Computed values

## YPtPdIn, (110) film, about 12 Å thick, with Ga for the outermost In
HSE06 results
theoretical energy gap: 0.00 eV

## Ba2CdB2O6, (100) film, about 8 Å thick, with Ca for the outermost Ba
r²SCAN results
EA: 2.48 eV

## monoclinic CN5Ta5W in Pm, monoclinic, neutral tantalum-site vacancy (site 5 of 5), 24-site supercell, all Δμ = 0 relative to the elemental phases
r²SCAN results
formation energy E_f: 3.86 eV

## TiNiCuAl in Imm2
PBEsol results
K0: 166 GPa

## hcp Ni in P63/mmc, (10-11) surface, 5.6 Å film
vdW-DF2 results
density of states within about 0.2 eV of the Fermi energy: 2.093 states/eV per atom
DOS spin polarization near EF: -84.67 %
maximum atom-resolved spin moment: 0.718 μB

## tetragonal Ca4Pd3Rh in P4/mmm, tetragonal, neutral palladium-site vacancy (site 2 of 3), simulation box of 32 atoms
HSEsol results
density of states within about 0.4 eV of the Fermi energy: 0.309 states/eV per atom

## tetragonal MoW5 in P4/mmm, tetragonal, (110) surface, 8.9 Å slab
PET-OMAD-S (machine-learned potential) results
surface energy γ: 3.40 J/m^2

## K2VBr6, (111) film, about 12 Å thick (on the ordered crystal's own axes)
PBEsol results
magnetization M: 0.11 μB/atom